Within r²SCAN+rVV10, rubidium lead trichloride (P6₃) is found to have a calculated band gap of 4.46 eV.
Within r²SCAN+U, Lu₄V₃ReO₁₄ (R3̄m) is found to have a calculated band gap of 0.23 eV.
FeMoO(PO₄) (Imma) was studied in r²SCAN+U, where its calculated band gap equals 2.15 eV.
KSc(SO₄)₂ (Cm) was studied in PBE0, where its calculated band gap equals 6.06 eV.
Within DFT-HSE06, ScTeI (Pmmn) is found to have a calculated band gap of 1.41 eV.
SrMn7O12 (Im-3) was studied in DFT-r2SCAN, where its calculated band gap equals 0.00 eV.
Within PBE0, cesium hexafluorobismuthate (Fm3̄m) is found to have a calculated band gap of 6.76 eV.
Within DFT-HSE06, Li4Cu2S3 (Fmmm) is found to have a calculated band gap of 2.57 eV.
Ba₃CuGe₅ (P6̄2m) was studied in r²SCAN+rVV10, where its calculated band gap equals 0.00 eV.
Within G0W0 with spin-orbit coupling, CsSbO₂ (C2/c) is found to have a calculated band gap of 4.34 eV.
Within DFT-HSE06, sulfur (R3̄) is found to have a calculated band gap of 2.93 eV. Measurements on S (native sulfur, Fddd) find a band gap of 2.6 eV (approximate).
Mn₄Ni₃Be₅ (P6̄m2) was studied in DFT-r2SCAN, where its calculated band gap equals 0.00 eV.